Simulation summary

α-cristobalite SiO<sub>2</sub>(101) surface with 4.9 NH<sub>2</sub> groups per nm², O atom (in O2; bonded to O, and to Si of the surface) of reacted O3 (split into H2NO (with NH2 from the slab, with no bond to the surface) and O2 (on Si)), at a coverage of 0.61/nm²; r²SCAN+rVV10 (remark: one of several forms of this termination; the surface is metastable, as it has a lower form; other products may be lower); O-O bond distance: 1.42 Å; oxygen–silicon bond distance to the surface: 1.66 Å; height above the topmost non-hydrogen atom of the adsorbate-free surface: -0.1 Å
NH-terminated TiN(111) (1 ML of NH on the sites of the next N layer), O atom (in HO2; bonded to O, and to Ti of the surface) of reacted O3 (split into HO2 (with H from the slab, on Ti) and O (on Ti)), at a coverage of 1.08/nm²; r²SCAN+rVV10 (remark: an idealized termination; other products may be lower); O-O bond distance: 1.46 Å; oxygen–titanium bond distance to the surface: 1.93 Å; height above the topmost non-hydrogen atom of the adsorbate-free surface: 2.6 Å
beta-Ga<sub>2</sub>O<sub>3</sub>, complex of a native O interstitial and Al substituting for Ga, net charge +1, Ga and O sites with coordination numbers 6 and 3 respectively, defect symmetry C1; PBEsol at r²SCAN's lattice; O–O bond length at the defect: 1.343 Å; mean Al–O distance (defect Al to 4 O neighbours): 1.884 Å
clean monoclinic ZrO<sub>2</sub>(-111) surface, O atom (bonded to O, and to 2 Zr of the surface) of intact adsorbed O3, at a coverage of 0.75/nm²; r²SCAN+rVV10; O-O bond distance: 1.45 Å; shortest O–Zr bond length to the surface: 2.25 Å; max. O-Zr bond length (adsorbate-substrate): 2.46 Å; height above the topmost non-hydrogen atom of the adsorbate-free surface: 0.2 Å
bare bixbyite In2O3(111), O atom (in HO2; bonded to O, and to 2 In of the surface) of reacted H2O2 (split into HO2 (on In) and H (on O)), coverage 0.56 per nm²; r²SCAN+rVV10 (remark: other products may be lower); O-O bond distance: 1.47 Å; shortest O–In bond length to the surface: 2.32 Å; max. O-In bond length (adsorbate-substrate): 2.40 Å; height above the topmost non-hydrogen atom of the adsorbate-free surface: 0.4 Å